Calculated properties

monoclinic hafnium dioxide, Ru interstitial defect, charge +3, spin 1/2, about Ci symmetry, nucleus: Ru with 6 O at 1.98 to 2.18 Å and 2 Hf at 2.58 Å, part of the defect and with the most spin / DD-PBE0 on HSE06 geometries / Voronoi spin population of the atom: 0.789 electrons
clean (0001) surface of ruthenium, reaction EtSH → SEt* + H* (by S-H scission; EtSH = ethanethiol), 1.01 nm² cell, gas at 10 Pa / transition-state theory on optB88-vdW//r2SCAN+rVV10 (remark: r2SCAN+rVV10 missed its lab check on sticking probabilities; with estimated vibrations) / kB T² d ln k/dT for the reaction from the adsorbed state at 250 °C: 0.19 eV / log10 of the first-order rate constant for reaction of the adsorbed species, in s⁻¹, at 250 °C: 10.7 / base-10 logarithm of the reverse rate coefficient in s⁻¹ at 250 °C: -1.8 / log10 of the reaction probability at 250 °C: 0.0
F adatom on clean TiN(100), coverage 0.86 per nm² / r2SCAN+rVV10 / sum of the net atomic Bader charges over the adsorbate: -0.70 e / ΔWF on adsorption: 0.55 eV / adsorbate magnetic moment, Hirshfeld spin analysis, magnitude: 0.00 Bohr magnetons
Zr(NEtMe)4 adsorbed on bare bixbyite Y2O3(111), coverage 0.52 per nm², intact / rev-vdW-DF2//r2SCAN+rVV10 (remark: not checked against measurements) / adsorption energy E_ads (negative = exothermic): -2.83 eV
one N atom replacing one O atom in amorphous In-Ga-Zn oxide (In:Ga:Zn atomic ratio 4:2:3), at an O site originally bonded to Ga at 1.80 Å, Zn at 1.89 Å, In at 2.14 Å, Fermi level at the conduction band minimum, against ½N2 and ½O2 / HISS (remark: a learned potential made the glass; not checked against measurements, and a related check on crystals missed; a single hole may be bound too weakly; one site in one model) / E_f (q = 0): 5.02 eV
W substituting for one Co atom in the top layer of Co/Si-terminated CoSi2(110) / r2SCAN+rVV10 on rescaled rev-vdW-DF2 geometries (remark: the same calculation in rev-vdW-DF2 missed its lab check on pure metals; reference state: metastable, as the impurity lies lower away from the site) / E_seg (vs. equivalent site 3.8 Å deep, negative when this site is preferred): -0.84 eV
gaseous SnF4(NH3), name: amminetetrafluorotin / ωB97M-V//ωB97X-D3(BJ) (remark: not checked against measurements) / vertical ionisation energy (VIE): 13.29 eV / IP_ad (cation is a complex of weakly interacting fragments): 10.74 eV / vertical EA: 0.38 eV / adiabatic electron affinity: 1.48 eV / negative-ion vertical detachment energy: 2.99 eV
a-InGaZnO4, Ga atom (bonded to 5 O; 3.66 Å from the defect) at an O vacancy (charge +2; the missing O was bonded to 1 In, 1 Ga and 1 Zn; nearest metals In at 2.1 Å, Zn at 2.2 Å, Ga at 2.4 Å, Zn at 2.9 Å and Zn at 3.0 Å) / r2SCAN (remark: such values missed their lab check; a learned potential made the glass; the sign means little, as η is near 1) / ⁷¹Ga quadrupole coupling constant (C_Q): -17.0 MHz / asymmetry ηQ of the quadrupole coupling tensor: 0.90
3C-silicon carbide, Ba incorporated on the C sublattice / DD-RSH-CAM (remark: this charge state isn't settled) / nearest-neighbor Ba-Si distance (charge state +4): 2.71 Å / Ba dopant offset from the lattice site at q = +4: 0.09 Å / nearest-neighbor Ba-Si distance (charge state +3): 2.72 Å / Ba dopant offset from the lattice site at q = +3: 0.07 Å / nearest-neighbor Ba-Si distance (charge state +2): 2.74 Å / Ba dopant offset from the lattice site at q = +2: 0.06 Å
the aqueous cleavage of the Si-C bond of Si(CH3)3-CH3 (a cluster model of a low-k organosilicate) by HF2⁻, 3 further explicit waters, etchant at 1 mol/L, direct path with no adduct / B3LYP-D4/C-PCM (remark: this method missed its lab check; B3LYP-D4 and ωB97M-V disagree, so the saddle may be misplaced) / Gibbs free energy increase at 25 °C between the two points that define the ωB97M-V barrier: 204.1 kJ/mol
methyl-functionalized amorphous SiO2 (model of SiOCH) with 2.8 Si-CH3/nm² and 1.4 OH/nm², SiH4 adsorbed, 1.45 nm² cell / transition-state theory on HSE06-D3(BJ)//r2SCAN+rVV10 (remark: not checked against measurements; one patch of a glass that a learned potential made; the slab may have a lower form) / Arrhenius activation energy for molecular desorption (250 °C): 0.28 eV / log10 of the first-order rate constant for molecular desorption in s⁻¹ at 150 °C: 10.5 / log10 of the first-order rate constant for molecular desorption in s⁻¹ at 250 °C: 11.1 / log10 of the first-order rate constant for molecular desorption in s⁻¹ at 350 °C: 11.6 / log10 of the first-order rate constant for molecular desorption in s⁻¹ at 450 °C: 11.8
RuCp2 adsorbed on hydroxylated wurtzite ZnO(10-10), with 3.0 terminal OH, 3.0 bridging OH and 3.0 H2O per nm², coverage 0.75 per nm², intact / HSE06-D3//r2SCAN+rVV10 (remark: not checked against measurements) / adsorption energy E_ads (negative = exothermic): -0.72 eV
zinc-blende Si0.5Ge0.5 (F-43m), F interstitial defect adjacent to a vacancy on the Ge sublattice, an ordered alloy, net spin 2 μB at charge -1 and 1 μB at charge -2 / DD-r2SCAN (remark: the spin is unsure; such values missed their lab check) / emission FWHM at 0 K for hole capture in charge state -2: 0.09 eV
TiN(001)/amorphous SiO2/TiN(001) with an excess of 1.7 O atoms nm⁻², model's 18 Ti atoms bonded to five N and one O in the electrode in a stack / PBEsol on r2SCAN geometries (remark: atoms' shifts narrowly missed their lab check; one small model of the interface) / average Ti 2p core-level shift in the initial-state approximation, relative to the mean binding energy inside the electrode: 0.46 eV / minimum initial-state contribution to the Ti 2p binding-energy shift, measured from the mean line inside the electrode: 0.02 eV / Ti 2p ΔBE (initial state, max) vs. the electrode-interior average: 0.94 eV
gas-phase reaction CH2NCCH → CHCNCH + H / PBE0-D3(BJ) / molar enthalpy of reaction at 298 K: 401.6 kJ/mol / reaction entropy at 298 K and 1 bar: 119 J/(mol K)
aqueous [SbCl5(H2O)], octahedral, singlet / ωB97M-V/SMD//B3LYP-D4 with no outer waters / IAO charge on Sb: 1.67 e / average net charge per Cl ligand from IAO population analysis: -0.38 e / IAO charge on the water ligand: 0.23 e / intrinsic atomic orbital (IAO) charge of the most positive hydrogen: 0.459 e
gaseous InMe(SMe), name: (methanethiolato)(methyl)indium / ωB97M-V//ωB97X-D3(BJ) / In 5s contribution to the orbital occupied by the extra electron at the optimized anion geometry: 34 % / In 5p contribution to the orbital occupied by the extra electron at the optimized anion geometry: 28 % / C 2p contribution to the orbital occupied by the extra electron at the optimized anion geometry: 16 % / S 3p contribution to the orbital occupied by the extra electron at the optimized anion geometry: 11 % / residual weight of the relaxed anion's extra-electron orbital after projecting out the occupied free-atom shells: 6 % / r.m.s. radius of the attached electron's orbital in the geometry-optimised anion: 2.3 Å
the gas-phase dissociative electron attachment e⁻ + SiMe3(vinyl) → SiMe2(vinyl) + CH3⁻ / CCSD(T)//ωB97X-D3(BJ) (remark: not checked against measurements) / reaction threshold energy from thermochemistry at 0 K: 3.81 eV
amorphous InZnO_x (In/Zn = 1/1), Zn atom (bonded to 4 O; 2.60 Å from the defect) at interstitial H (charge +1; as a hydroxyl; nearest metals In at 2.6 Å, Zn at 2.6 Å, In at 2.7 Å, In at 2.9 Å and In at 3.0 Å) / r2SCAN (remark: not checked against measurements; a learned potential made the glass; includes a lasting rearrangement of the glass; without the cell's charged background, about 0.2 eV higher per unit of positive charge; with the core hole its sign may differ) / initial-state Zn 1s core-level binding energy shift relative to the Zn average in the defect-free film: -0.26 eV / initial-state zinc 1s core-electron binding energy minus that of the same atom without the defect: 0.26 eV
BaSb3 (C2/m), r2SCAN structure, axes c < b < a / LAK + Boltzmann transport with a constant relaxation time (remark: the same calculation in r2SCAN missed its lab check on Hall coefficients for a constant mean free path; without dispersion, so weakly bound layers or chains may lie too far apart; its Fermi surface is small, so slight doping could change this greatly; the mean Hall coefficient's sign depends on the scattering that is assumed; so anisotropic that a polycrystal's value can lie far from the mean) / orientationally averaged weak-field ordinary Hall coefficient at 295 K: 2.79 ×10⁻¹⁰ m³/C
adsorbed MoOI4 on Mo(321) / r2SCAN+rVV10//rev-vdW-DF2 (remark: the same calculation in rev-vdW-DF2 missed its lab check; some starts fell apart, so it may be short-lived) / E_ads (negative if bound): -9.31 eV / ΔE_form (ref. Mo(s), HI(g), H2O(g), H2(g)): -10.20 eV
oxygen vacancy near the a-HfO2/a-In2O3 interface, 5.3 Å into the amorphous In2O3 from interface 2, at a site bonded to 4 In / HSE06 (remark: one site in one model; shallow levels aren't counted; the defect moves or rebonds away from this site; a lower structure may be missing) / charge state stable throughout the band gap of amorphous In2O3: 2 e
ring species cyclo[CH(CH3)CH2CH2CH2CH2] adsorbed on Si-terminated PtSi(011), axes ordered b < a < c / optB88-vdW//rev-vdW-DF2 (remark: the same calculation in rev-vdW-DF2 missed its lab check) / E_ads (negative if bound): -0.65 eV / reaction energy of formation from gaseous CH4 and gaseous H2: 3.38 eV
amorphous GaZnO_x (Ga/Zn = 2/1), O atom (bonded to 2 Ga and 1 Zn; 2.44 Å from the defect) at interstitial H (charge -1; as H on metal; nearest metals Ga at 1.6 Å, Ga at 1.9 Å, Ga at 2.6 Å, Zn at 2.7 Å and Zn at 3.2 Å) / r2SCAN (remark: such values missed their lab check; a learned potential made the glass; usually not the lowest form at this charge) / C_Q (e²qQ/h) of ¹⁷O: 4.88 MHz / asymmetry ηQ of the quadrupole coupling tensor: 0.76